First-principles data

We ran DFT-PBE on CsCl-type YCu and found that its volume per atom is 21.0 Å3/atom.
When Ta3SiC4 [P-43m] (+3% uniaxial strain along [001]) is calculated with DFT-PBEsol, the volume per atom is 13.1 Å3/atom.